First-principles data

orthorhombic MnFePt2Ni4 [Pmm2, no. 25], neutral platinum on the nickel site (site 1 of 4), supercell size: 32 atoms by r2SCAN+rVV10 → density of electronic states g(E) within roughly 0.4 eV on either side of the Fermi level 0.493 states/eV per atom, spin polarization near the Fermi level -33.60 %, total spin magnetic moment of the cell 42.43 μB, largest on-site spin moment 3.911 μB
Fe15Si [Pm-3m], neutral Fe vacancy (site 2 of 4), 32-atom cell by PBEsol → density of electronic states g(E) within roughly 0.4 eV on either side of the Fermi level 1.003 states/eV per atom, spin polarization near the Fermi level 14.32 %, total spin magnetic moment of the cell 60.26 μB, largest on-site spin moment 2.330 μB
hexagonal Nb3MoCo3 [P6mm, no. 183] by PBEsol → density of electronic states g(E) within roughly 0.4 eV on either side of the Fermi level 1.007 states/eV per atom, polycrystalline shear modulus in the Voigt-Reuss-Hill approximation 126.9 GPa, isotropic Young's modulus in the Voigt–Reuss–Hill (VRH) scheme 323.8 GPa, highest phonon frequency at q = 0 for the cell used in the calculation 361.6 1/cm, Poisson's ratio from the Hill-averaged bulk and shear moduli 0.276, aggregate compressional wave velocity VP 6.583 km s⁻¹
hexagonal Ti4CrAlC2 [P-6m2, no. 187], substitutional magnesium on the titanium site (site 1 of 2), with 25% magnesium by r2SCAN+rVV10 → density of electronic states g(E) within roughly 0.4 eV on either side of the Fermi level 0.527 states/eV per atom, spin polarization near the Fermi level 0.66 %, total spin magnetic moment of the cell 2.751 μB, largest on-site spin moment 3.431 μB
monoclinic In2AlN2P [C2, no. 5] by r2SCAN → density of electronic states g(E) within roughly 0.4 eV on either side of the Fermi level 0.078 states/eV per atom
Ti2Ir3Rh3 [P-6m2] by HSE06 → density of electronic states g(E) within roughly 0.4 eV on either side of the Fermi level 0.567 states/eV per atom
Cu3Nb2O8 [P-1] by PBEsol (remark: not the ground state; doubtful: two programs disagree under PBEsol) → density of electronic states g(E) within roughly 0.4 eV on either side of the Fermi level 0.295 states/eV per atom
orthorhombic Ti4Fe2As3 [Amm2, no. 38] by v2-sregTM → density of electronic states g(E) within roughly 0.4 eV on either side of the Fermi level 0.695 states/eV per atom, spin polarization near the Fermi level -14.05 %, largest on-site spin moment 1.725 μB
rhombohedral Y8SiSe3S4 [R-3m, no. 166], substitutional tellurium on the selenium site, substituted fraction x = 1/6 by HSE06 → density of electronic states g(E) within roughly 0.4 eV on either side of the Fermi level 0.308 states/eV per atom
tetragonal Au2Cu2Sn [P4/mbm, no. 127], neutral missing copper atom, supercell size: 30 atoms by r2SCAN+SOC → density of electronic states g(E) within roughly 0.4 eV on either side of the Fermi level 0.275 states/eV per atom
τ-MnAl [P4/mmm], Mg substituting for Mn, 1 in 16 by PBEsol → density of electronic states g(E) within roughly 0.4 eV on either side of the Fermi level 0.600 states/eV per atom, spin polarization near the Fermi level -37.72 %, total spin magnetic moment of the cell 33.38 μB, largest on-site spin moment 2.478 μB
cubic Mo6RhPb [Pm-3, no. 200] by MS2 → density of electronic states g(E) within roughly 0.4 eV on either side of the Fermi level 0.833 states/eV per atom
monoclinic Ta3V2C5 [C2/m, no. 12], substitutional germanium on the carbon site (next to 3 Ta and 3 V), substituted fraction x = 1/15 by rMS-RPBEl → density of electronic states g(E) within roughly 0.4 eV on either side of the Fermi level 0.357 states/eV per atom
monoclinic Sr3Zn2Al7 [C2/m, no. 12] by HSE06 → density of electronic states g(E) within roughly 0.4 eV on either side of the Fermi level 0.303 states/eV per atom
tetragonal Zr2PdAu3 [P4mm, no. 99], neutral palladium on the gold site (next to 5 Au and 5 Zr), supercell size: 24 atoms by WC → density of electronic states g(E) within roughly 0.4 eV on either side of the Fermi level 0.441 states/eV per atom
orthorhombic InB3P2As2 [Amm2, no. 38], substitutional cadmium on the indium site, with 25% cadmium by TASK → density of electronic states g(E) within roughly 0.4 eV on either side of the Fermi level 0.081 states/eV per atom
tetragonal TiCo2Al3 [P4/mmm, no. 123], neutral titanium on the aluminum site (8-fold site), supercell size: 24 atoms by HSEsol → density of electronic states g(E) within roughly 0.4 eV on either side of the Fermi level 0.372 states/eV per atom
Zr2Si [I4/mcm], Ba substituting for Zr, 1 in 16 by HISS → density of electronic states g(E) within roughly 0.4 eV on either side of the Fermi level 0.463 states/eV per atom
tetragonal CuAuO2 [I4_122, no. 98], substitutional lead on the gold site, substituted fraction x = 1/8 by r2SCAN → density of electronic states g(E) within roughly 0.4 eV on either side of the Fermi level 0.437 states/eV per atom
hexagonal Ti6PtTe2 [P-62m, no. 189], neutral missing titanium atom (11-fold site), supercell size: 27 atoms by HSE06 → density of electronic states g(E) within roughly 0.4 eV on either side of the Fermi level 0.546 states/eV per atom
D019 Ti3In [P63/mmc], Zn substituting for In, 1 in 6 by r2SCAN+D3(BJ) → density of electronic states g(E) within roughly 0.4 eV on either side of the Fermi level 1.129 states/eV per atom
BaMg2AgGe [I4mm], Zn substituting for Ge, 1 in 5 by TM → density of electronic states g(E) within roughly 0.4 eV on either side of the Fermi level 0.523 states/eV per atom
orthorhombic La2Pt4Ga3Si [C222, no. 21], neutral missing platinum atom (site 3 of 3), supercell size: 30 atoms by WC → density of electronic states g(E) within roughly 0.4 eV on either side of the Fermi level 0.568 states/eV per atom
γ-pentaniobium trisilicide, substitutional tungsten on the silicon site, with 8.33% tungsten by r2SCAN → density of electronic states g(E) within roughly 0.4 eV on either side of the Fermi level 0.616 states/eV per atom
Pt5Cu4 [P1], Au substituting for Cu (site 1 of 4), 1 in 16 by PBEsol → density of electronic states g(E) within roughly 0.4 eV on either side of the Fermi level 0.824 states/eV per atom
rhombohedral Nb2Cr3Co [R-3m, no. 166], substitutional nickel on the cobalt site, substituted fraction x = 1/4 by HSE06 → density of electronic states g(E) within roughly 0.4 eV on either side of the Fermi level 0.839 states/eV per atom
tetragonal SrLa3Au4 [P4/mmm, no. 123], neutral strontium on the lanthanum site (site 3 of 3), supercell size: 32 atoms by r2SCAN+SOC → density of electronic states g(E) within roughly 0.4 eV on either side of the Fermi level 0.698 states/eV per atom
trigonal MnHfAs2 [P-3m1, no. 164], substitutional phosphorus on the arsenic site (next to 6 Hf), with 6.25% phosphorus by r2SCAN → density of electronic states g(E) within roughly 0.4 eV on either side of the Fermi level 0.321 states/eV per atom, spin polarization near the Fermi level 3.72 %, total spin magnetic moment of the cell 32.65 μB, largest on-site spin moment 4.110 μB
TiTaMoRu [F-43m] by r2SCAN+SOC → density of electronic states g(E) within roughly 0.4 eV on either side of the Fermi level 0.657 states/eV per atom
Ta2Mo2S5Se3 [P3m1], neutral S-on-Se antisite (site 2 of 3), 48-atom cell by rVV10 (remark: doubtful: the cells may differ in a second way, such as a distortion that only some of them made, so their differences needn't come from the stated change) → density of electronic states g(E) within roughly 0.4 eV on either side of the Fermi level 0.382 states/eV per atom
triclinic Ag4Al7 [P1, no. 1] by HISS → density of electronic states g(E) within roughly 0.4 eV on either side of the Fermi level 0.261 states/eV per atom
Ta6Al7 [R-3m] by r2SCAN → density of electronic states g(E) within roughly 0.4 eV on either side of the Fermi level 0.566 states/eV per atom